Crystal; Symmetry; Case; Method; Work function [eV]
AgSr2; Pnma; (100) face, 8.8 Å slab; vdW-DF3-opt1; 2.9